Simulation summary

* AlCa3N3 [Cmcm]: HSE06 hybrid DFT computed band gap E_g 1.11 eV